First-principles data

formula; case; functional; remark; nuclear quadrupole coupling constant C_Q of ⁷¹Ga [MHz]
non-crystalline Ga2O3; "Ga atom (bonded to 4 O; to 5 O without the defect; 2.20 Å from the defect) at an O vacancy (charge +2; the missing O was bonded to 3 Ga; nearest metals Ga at 1.9 Å, Ga at 2.2 Å, Ga at 2.9 Å, Ga at 3.0 Å and Ga at 3.2 Å)"; LAK on r2SCAN geometries; "such values missed their lab check; a learned potential made the glass; includes a lasting rearrangement of the glass"; 18.6